Computed values

Crystal	Case	Theory	Remark	Result
heavily Mg-doped GaAlAs₂ (P-4m2) with 3.12% substitution on the Ga sublattice (3.4×10²⁰ cm⁻³)	ordered alloy supercell, periodic charge-neutral doping, pristine r2SCAN lattice constants, SOC not included	LAK on r²SCAN geometries	not checked against measurements	ΔE_V on doping (host-core aligned) 0.041 eV; spectral weight retained by the valence band edge 96 %; Mg share of the VB edge 0.4 %; CBM shift upon doping, with host-core alignment 0.043 eV; fraction of spectral weight preserved at the conduction band edge 94 %; proportion of the CBM wavefunction residing on Mg 0.1 %
2H-MoSe₂ (P63/mmc) substitutionally doped with silicon to 6.7×10²⁰ cm⁻³ (2.08% of the selenium sites)	bulk layered host at its undoped r2SCAN+rVV10 lattice constants, regularly spaced neutral dopants, without spin-orbit effects	TASK on r²SCAN+rVV10 geometries	not checked against measurements	ΔE_V on doping (host-core aligned) -0.052 eV; spectral weight retained by the valence band edge 90 %; Si share of the VB edge 0.9 %; CBM shift upon doping, with host-core alignment 0.012 eV; fraction of spectral weight preserved at the conduction band edge 94 %; proportion of the CBM wavefunction residing on Si 0.2 %
2H-WS₂ (P63/mmc) substitutionally doped with nitrogen to 3.7×10²⁰ cm⁻³ (1% of the sulfur sites)	bulk layered host at its undoped r2SCAN+rVV10 lattice constants, regularly spaced neutral dopants, without spin-orbit effects	LAK on r²SCAN+rVV10 geometries	not checked against measurements	ΔE_V on doping (host-core aligned) 0.105 eV; spectral weight retained by the valence band edge 87 %; N share of the VB edge 3.5 %; CBM shift upon doping, with host-core alignment 0.030 eV; fraction of spectral weight preserved at the conduction band edge 97 %; proportion of the CBM wavefunction residing on N 0.1 %
2H-WSe₂ (P63/mmc) substitutionally doped with hafnium to 6.7×10²⁰ cm⁻³ (4.17% of the tungsten sites)	bulk layered host at its undoped r2SCAN+rVV10 lattice constants, regularly spaced neutral dopants, without spin-orbit effects	LAK on r²SCAN+rVV10 geometries	not checked against measurements	ΔE_V on doping (host-core aligned) 0.142 eV; spectral weight retained by the valence band edge 86 %; Hf share of the VB edge 3.8 %; CBM shift upon doping, with host-core alignment 0.050 eV; fraction of spectral weight preserved at the conduction band edge 95 %; proportion of the CBM wavefunction residing on Hf 0.4 %
In₂O₃ (Ia-3) doped with fluorine to 4.8×10²⁰ cm⁻³ (1.04% of the oxygen sites)	periodic dopants in charge state q = 0, undoped lattice parameters from r2SCAN, w/o SOC	LAK on r²SCAN geometries	not checked against measurements	ΔE_V on doping (host-core aligned) -0.013 eV; spectral weight retained by the valence band edge 98 %; F share of the VB edge 0.0 %; CBM shift upon doping, with host-core alignment -0.038 eV; fraction of spectral weight preserved at the conduction band edge 99 %; proportion of the CBM wavefunction residing on F 0.2 %
ZnSe (F-43m) with In on 1.56% of the Zn sites (3.4×10²⁰ cm⁻³)	periodic array of neutral dopants, at the undoped r2SCAN lattice, no spin-orbit coupling	LAK on r²SCAN geometries	not checked against measurements; its carriers are neither clearly free nor bound	ΔE_V on doping (host-core aligned) -0.011 eV; spectral weight retained by the valence band edge 99 %; In share of the VB edge 0.2 %; exchange splitting of the valence band maximum (minority minus majority spin) 0.003 eV; CBM shift upon doping, with host-core alignment -0.083 eV; fraction of spectral weight preserved at the conduction band edge 86 %
arsenic-doped γ-InSe, R3m, with As substituting for 2% of the Se atoms (3.4×10²⁰ /cm³)	no SOC, bulk layered, periodic neutral dopants at the undoped r2SCAN+rVV10 lattice constants, 3m site beside 3 In, lower half of the layer in z	r²SCAN on r²SCAN+rVV10 geometries	not checked against measurements; another form is close in energy, and other methods may prefer it	ΔE_V on doping (host-core aligned) 0.094 eV; spectral weight retained by the valence band edge 91 %; As share of the VB edge 6.2 %; CBM shift upon doping, with host-core alignment 0.037 eV; fraction of spectral weight preserved at the conduction band edge 99 %; proportion of the CBM wavefunction residing on As 0.8 %
F-substituted cubic SrTiO₃ (Pm-3m) ([F] = 2.1×10²¹ cm⁻³, 4.17% of O sites)	periodic dopants in charge state q = 0, undoped lattice parameters from r2SCAN, w/o SOC	LAK on r²SCAN geometries	not checked against measurements; forms that distort the whole host were lower	ΔE_V on doping (host-core aligned) -0.090 eV; spectral weight retained by the valence band edge 88 %; F share of the VB edge 0.1 %; CBM shift upon doping, with host-core alignment 0.126 eV; fraction of spectral weight preserved at the conduction band edge 97 %; proportion of the CBM wavefunction residing on F 0.0 %
2H-MoS₂ (P63/mmc) substitutionally doped with rhenium to 3.7×10²⁰ cm⁻³ (2% of the molybdenum sites)	bulk layered host at its undoped r2SCAN+rVV10 lattice constants, regularly spaced neutral dopants, without spin-orbit effects	LAK on r²SCAN+rVV10 geometries	not checked against measurements; its carriers are neither clearly free nor bound	ΔE_V on doping (host-core aligned) -0.018 eV; spectral weight retained by the valence band edge 99 %; Re share of the VB edge 1.0 %; exchange splitting of the valence band maximum (minority minus majority spin) 0.021 eV
rutile GeO2 (P42/mnm) with Sn on 6.25% of the Ge sites (2.2×10²¹ cm⁻³)	periodic array of neutral dopants, at the undoped r2SCAN lattice, no spin-orbit coupling	HSE06 on r²SCAN geometries	not checked against measurements	ΔE_V on doping (host-core aligned) -0.024 eV; spectral weight retained by the valence band edge 99 %; Sn share of the VB edge 0.0 %; CBM shift upon doping, with host-core alignment 0.118 eV; fraction of spectral weight preserved at the conduction band edge 99 %; proportion of the CBM wavefunction residing on Sn 3.2 %
SiGe:Zn (F-43m, [Zn] = 1.5×10²¹ cm⁻³, 6.25% of the Si sublattice)	ordered alloy supercell, periodic charge-neutral doping, pristine r2SCAN lattice constants, SOC not included	HSE06 on r²SCAN geometries	not checked against measurements	ΔE_V on doping (host-core aligned) 0.442 eV; spectral weight retained by the valence band edge 82 %; Zn share of the VB edge 7.0 %; CBM shift upon doping, with host-core alignment 0.144 eV; fraction of spectral weight preserved at the conduction band edge 97 %; proportion of the CBM wavefunction residing on Zn 1.9 %
BP:O (F-43m, [O] = 1.3×10²¹ cm⁻³, 3.12% of the P sublattice)	neutral impurities periodically arranged on sites of 3m symmetry, undoped crystal's r2SCAN cell dimensions, no spin-orbit interaction	HSE06 on r²SCAN geometries	not checked against measurements	ΔE_V on doping (host-core aligned) -0.124 eV; spectral weight retained by the valence band edge 83 %; O share of the VB edge 1.7 %; exchange splitting of the valence band maximum (minority minus majority spin) 0.052 eV; CBM shift upon doping, with host-core alignment 0.065 eV; fraction of spectral weight preserved at the conduction band edge 84 %
heavily Sn-doped Si₃Ge (P-4m2) with 0.521% substitution on the Si sublattice (1.9×10²⁰ cm⁻³)	ordered alloy, periodic neutral dopants, site beside 2 Si and 2 Ge, undoped r2SCAN lattice, site symmetry mm2, no SOC	DFT-r2SCAN	not checked against measurements; another form is close in energy, and other methods may prefer it	ΔE_V on doping (host-core aligned) 0.008 eV; spectral weight retained by the valence band edge 99 %; Sn share of the VB edge 1.0 %; CBM shift upon doping, with host-core alignment 0.000 eV; fraction of spectral weight preserved at the conduction band edge 100 %; proportion of the CBM wavefunction residing on Sn 0.4 %